First-principles data

DFT (LDA) gives cubic AsNiSe [P2₁3] (at 8 gigapascals) a D(E) averaged from about 0.4 eV below to about 0.4 eV above EF of 0.465 states/eV per atom.
DFT (LDA) gives WMo2N3 [P-6m2] a D(E) averaged from about 0.4 eV below to about 0.4 eV above EF of 0.471 states/eV per atom.
revTPSS gives trigonal Al₄B₂N₃P₃ [P3m1] a D(E) averaged from about 0.4 eV below to about 0.4 eV above EF of 0.183 states/eV per atom.
DFT (LDA) gives rhombohedral manganese platinum nitride Mn₃PtN [R-3m] (ε_biax = +3% in the (10-10) plane, all other strains zero) a D(E) averaged from about 0.4 eV below to about 0.4 eV above EF of 1.272 states/eV per atom and a largest on-site spin moment of 2.323 μB.
DFT-PBE predicts that tetragonal titanium vanadium oxide Ti₃VO₈ [P-4m2] (-1.5% axial strain in the [001] direction) (remark: doubtful: the average over energy may be far from the value at the Fermi level itself, and can even change the other way) has a D(E) averaged from about 0.4 eV below to about 0.4 eV above EF of 0.244 states/eV per atom and a degree of spin polarisation around EF of 86.53 %.
DFT (LDA) predicts that rhombohedral intermetallic MoCu₅ [R-3c] (biaxially strained by +1.5% in the (0001) plane) has a D(E) averaged from about 0.4 eV below to about 0.4 eV above EF of 0.785 states/eV per atom, a strain-induced change in total energy of 5.219 meV/atom and an average in-plane stress (tensile positive) of 4.662 GPa.
BLYP predicts that orthorhombic intermetallic HfZr₂Ni₃ [Amm2] has a D(E) averaged from about 0.4 eV below to about 0.4 eV above EF of 0.806 states/eV per atom.
r2SCAN+D3(BJ) gives AlB2As3 [P-6m2] a D(E) averaged from about 0.4 eV below to about 0.4 eV above EF of 0.248 states/eV per atom.
DFT-PBE predicts that Ir2Al9 [P21/c] (-1.2% uniaxial strain along [001]) has a D(E) averaged from about 0.4 eV below to about 0.4 eV above EF of 0.221 states/eV per atom, a strain-induced change in total energy of 1.482 meV/atom and a uniaxial tensile stress (negative in compression) of -2.430 GPa.
LDA (VWN) gives cubic hafnium niobium oxide Hf₃NbO₈ [Pm-3m] (remark: doubtful: the average over energy may be far from the value at the Fermi level itself, and can even change the other way) a D(E) averaged from about 0.4 eV below to about 0.4 eV above EF of 0.326 states/eV per atom.
optB88-vdW gives monoclinic intermetallic Fe₅Pt₃Ni₄ [Pm] a D(E) averaged from about 0.4 eV below to about 0.4 eV above EF of 0.964 states/eV per atom, a degree of spin polarisation around EF of -38.14 % and a largest on-site spin moment of 2.835 μB.
DFT-PBEsol predicts that hexagonal intermetallic NbMnFe₄ [P-6m2] (remark: doubtful: the average over energy may be far from the value at the Fermi level itself, and can even change the other way) has a D(E) averaged from about 0.4 eV below to about 0.4 eV above EF of 1.280 states/eV per atom.